Computed values

| crystal | symmetry | theory | lattice constant a [Å] |
|---|---|---|---|
| AuNiBi | F4̄3m, No. 216 | r²SCAN | 6.196 |